r2SCAN+rVV10 shifted to the HSE06 gap predicts that MnPbBaSe3 [Cmcm] has a theoretical energy difference ΔE (absorption onset minus band gap) of 0.10 eV, a direct optical absorption onset E_onset at 10 μm⁻¹ of 3.05 eV, an optical absorption coefficient for vertical transitions at a wavelength of 589 nm of 0.00 per μm and a η_max of an ideal 0.5 μm thick solar cell (direct transitions only) of 16.2 %.
r2SCAN shifted to the HSE06 gap + SOC predicts that LiAuS [Fddd] has a theoretical energy difference ΔE (absorption onset minus band gap) of 0.26 eV, a direct optical absorption onset E_onset at 10 μm⁻¹ of 3.05 eV, an optical absorption coefficient for vertical transitions at a wavelength of 589 nm of 0.87 per μm and a η_max of an ideal 0.5 μm thick solar cell (direct transitions only) of 18.5 %.